First-principles data

We ran r²SCAN on HfRuB2 (Pnma) and found that its shear elastic modulus is 138 GPa and its modulus of elasticity is 351 GPa.

When Sr₅V₆O₁₈ (C2/m) is calculated with r²SCAN, the shear elastic modulus is 115 GPa and the modulus of elasticity is 284 GPa.

When Tb₂Mo₂Fe₁₅ (R-3m) is calculated with r²SCAN, the shear elastic modulus is 72 GPa and the modulus of elasticity is 184 GPa.

We ran r2SCAN+rVV10 on Ba4Sb2S (I-42d) and found that its shear elastic modulus is 16 GPa and its modulus of elasticity is 41 GPa.